Simulation summary

## C7GeSi8 in Pmm2, #25, neutral Si vacancy defect (Vac_{Si}) (site 3 of 6), 64 atoms per supercell, pure elements as reference
rVV10 results
remark: doubtful: it includes the strain energy of another functional's geometry
formation enthalpy: 4.95 eV

## Sc2ZrGaN in P4/mmm, neutral Zr interstitial, 30-atom cell, from the pure elements
mBEEF results
remark: doubtful: it includes the strain energy of another functional's geometry
formation enthalpy: 3.99 eV

## AgBaMg in I4/mmm, #139, neutral Mg self-interstitial (Mg_{i}), 30 atoms per supercell, pure elements as reference
MACE-MPA-0 (machine-learned potential) results
formation enthalpy: 1.24 eV

## BaGeSiZn2 in I4mm, #107, neutral Ge vacancy defect (Vac_{Ge}), 25 atoms per supercell, pure elements as reference
MACE-MPA-0 (machine-learned potential) results
formation enthalpy: 1.39 eV

## Hf2PdPt9 in P4/mmm, #123, neutral Pd antisite on the Hf site (Pd_{Hf}), 24 atoms per supercell, pure elements as reference
r²SCAN results
remark: doubtful
formation enthalpy: 4.68 eV

## Pd3Se2 in R32, #155, neutral Se self-interstitial (Se_{i}), 45-atom supercell, Pd-rich conditions
r2SCAN+SOC results
remark: doubtful: it includes the strain energy of another functional's geometry
formation enthalpy: 2.74 eV

## Al3IrMg2 in R-3m, #166, neutral H interstitial (H_{i}), 24 atoms per supercell, pure elements as reference
rev-vdW-DF2 results
remark: doubtful: it includes the strain energy of another functional's geometry
formation enthalpy: 0.56 eV

## Ge2Nb5Sn in Fmmm, #69, neutral Sn self-interstitial (Sn_{i}), 32 atoms per supercell, pure elements as reference
r²SCAN results
formation enthalpy: 5.30 eV

## GaIn7S2Se6 in P1, #1, neutral Se vacancy defect (Vac_{Se}) (site 3 of 6), 32 atoms per supercell, pure elements as reference
LDA results
remark: doubtful: it includes the strain energy of another functional's geometry
formation enthalpy: 2.34 eV

## CNbTa in P3m1, #156, neutral Ta vacancy defect (Vac_{Ta}), 27 atoms per supercell, pure elements as reference
r²SCAN results
formation enthalpy: 5.08 eV

## Cd4S4Se3Zn3 in R3m, #160, neutral Zn self-interstitial (Zn_{i}), 42 atoms per supercell, pure elements as reference
optB88-vdW results
remark: doubtful: it includes the strain energy of another functional's geometry
formation enthalpy: 2.22 eV

## MoTa3W2 in Pm, #6, neutral Ta vacancy defect (Vac_{Ta}) (next to 4 Mo, 4 Ta and 6 W), 36 atoms per supercell, pure elements as reference
PET-OMat-S (machine-learned potential) results
formation enthalpy: 3.69 eV

## Mo4S7Te in P3m1, #156, neutral S vacancy defect (Vac_{S}) (site 6 of 7), 36 atoms per supercell, pure elements as reference
r2SCAN+D3(BJ) results
formation enthalpy: 3.45 eV

## ThP2S6 in P42/m, neutral O interstitial, 36-atom cell, from the pure elements
HSE06 results
formation enthalpy: -2.25 eV

## Al4Co in I4/mmm, #139, neutral Al vacancy defect (Vac_{Al}) (13-fold site), 25-atom supercell, Co-rich conditions
PBEsol results
formation enthalpy: 1.90 eV

## CaO6Ta2 in C2/m, #12, neutral O self-interstitial (O_{i}), 36 atoms per supercell, pure elements as reference
r2SCAN+D3(BJ) results
formation enthalpy: 0.83 eV

## Ga2Al3As3Sb2 in Imm2, neutral Al-on-Ga antisite (next to 4 As), 30-atom cell, from the pure elements
PET-OMat-S (machine-learned potential) results
formation enthalpy: -0.28 eV

## AsRhZr in F-43m, #216, neutral Zr vacancy defect (Vac_{Zr}), 24 atoms per supercell, pure elements as reference
HSE06 results
remark: doubtful: it includes the strain energy of another functional's geometry
formation enthalpy: 5.93 eV

## Al6CaCu6 in C2/m, #12, neutral Al antisite on the Cu site (Al_{Cu}) (site 1 of 2), 26 atoms per supercell, pure elements as reference
HSE06 results
remark: doubtful: it includes the strain energy of another functional's geometry
formation enthalpy: 0.03 eV

## F6KOs in R-3, #148, neutral F vacancy defect (Vac_{F}), 24 atoms per supercell, pure elements as reference
SevenNet-l3i5 (machine-learned potential) results
formation enthalpy: 3.60 eV

## Ta2Ru3 in I4/mmm, neutral Ta vacancy, 25-atom cell, Ru-rich
vdW-DF-cx results
remark: doubtful: it includes the strain energy of another functional's geometry
formation enthalpy: 2.80 eV

## Pd5Cu4 in I4/mmm, neutral Pd vacancy (next to 6 Cu and 6 Pd), 27-atom cell, Cu-rich
r2SCAN+D3(BJ)-ATM results
formation enthalpy: 1.18 eV

## AgAu4Ga2La in R-3m, #166, neutral Ga antisite on the Ag site (Ga_{Ag}), 32 atoms per supercell, pure elements as reference
r2SCAN+D3(BJ) results
remark: doubtful
formation enthalpy: -0.23 eV

## AlAs2Ga4Sb3 in Cm, #8, neutral Sb vacancy defect (Vac_{Sb}) (next to 4 Ga), 30 atoms per supercell, pure elements as reference
PBEsol+D3(BJ) results
remark: doubtful: it includes the strain energy of another functional's geometry
formation enthalpy: 3.11 eV

## A-site-ordered perovskite Cr4Cu3O12Y, neutral Cr vacancy defect (Vac_{Cr}), 40 atoms per supercell, pure elements as reference
r²SCAN results
remark: doubtful
formation enthalpy: 7.88 eV

## Al2NP in R3m, #160, neutral P vacancy defect (Vac_{P}), 52 atoms per supercell, pure elements as reference
r2SCAN+D3(BJ) results
formation enthalpy: 1.67 eV

## Al4Ga2PdY in P4/mmm, #123, neutral Pd vacancy defect (Vac_{Pd}), 32 atoms per supercell, pure elements as reference
TM results
remark: doubtful: it includes the strain energy of another functional's geometry
formation enthalpy: 3.00 eV

## Li2O4S in Cmcm, #63, neutral Li vacancy defect (Vac_{Li}) (4-fold site), 42 atoms per supercell, pure elements as reference
LDA results
remark: doubtful: it includes the strain energy of another functional's geometry
formation enthalpy: 5.48 eV

## double perovskite Ba2MgO6U, neutral Mg antisite on the U site (Mg_{U}), 40 atoms per supercell, pure elements as reference
PBEsol results
formation enthalpy: 11.72 eV

## Br2HY in R3m, #160, neutral H vacancy defect (Vac_{H}), 28 atoms per supercell, pure elements as reference
LDA results
remark: doubtful: it includes the strain energy of another functional's geometry
formation enthalpy: 1.38 eV

## Al4Cu4Ta3W in Cm, #8, neutral Ta vacancy defect (Vac_{Ta}) (next to 7 Al, 5 Cu and 4 Ta), 36 atoms per supercell, pure elements as reference
r²SCAN results
formation enthalpy: 3.42 eV

## GeSi5 in P-6m2, #187, neutral Si vacancy defect (Vac_{Si}) (site 2 of 5), 48-atom supercell, Ge-rich conditions
HSE06 results
remark: doubtful: it includes the strain energy of another functional's geometry
formation enthalpy: 2.96 eV